{"formula": "Mn4FeGa", "sg": "C2/m", "xc": "r2SCAN+rVV10", "formation energy [eV/atom]": -0.1}
{"formula": "TiCu3Al", "sg": "Cmcm", "xc": "r2SCAN meta-GGA", "bulk modulus [GPa]": 151}
{"formula": "NiCuSb2", "sg": "P-3m1", "case": "(11-21) surface plane, ISPIN = 1", "xc": "r2SCAN meta-GGA", "work function [eV]": 4.7}
{"formula": "KHoSe2", "sg": "R-3m", "xc": "DD-r2SCANH", "remark": "4f levels left out", "calculated band gap [eV]": 3.4}